First-principles data

PET-MAD-S 1.6 (machine-learned potential) predicts that Cs4AuCuAs2 (C2/m) (+0.75% uniaxial strain along [100]) has a volume of 36.1 A^3/atom.